Computed values

r²SCAN run on Ga at the bcc Mo Σ13 (431)[-111] symmetric tilt boundary, substituting for Mo 1.7 Å from the boundary plane, one solute atom per 1.01 nm² (remark: this method missed its lab check) finished: energy of the segregated solute minus that of the solute on a substitutional site in bulk Mo = -0.19 eV